{"compound": "BaSi(PO4)2", "space_group": "C2/m", "method": "r2SCAN+rVV10", "E_form [eV per atom]": -2.9}